Computed values

crystal & space group & case & theory & remark & maximum zone-center phonon frequency (no LO-TO splitting) [cm⁻¹] \\
\hline
YSbO4 & Cmmm, #65 & - & LDA & without LO-TO splitting & 753 \\
AlSiCN & P3m1 & at 8 GPa & r2SCAN & without LO-TO splitting & 837 \\